First-principles data

In2AlAs2Sb in No. 164 | SCAN | average DOS within approximately ±0.2 eV of the Fermi level: 0.434 states/eV per atom
Si4CGe3 in No. 156 | GGA-PBEsol | C33: 234.1 GPa | C44: 49.62 GPa | Voigt-Reuss-Hill Poisson ratio ν_VRH: 0.263 | hardness (Vickers, empirical estimate): 7.684 GPa | polycrystalline longitudinal elastic wave velocity v_l: 6.385 km/s | transverse acoustic velocity v_T in polycrystalline form: 3.621 km/s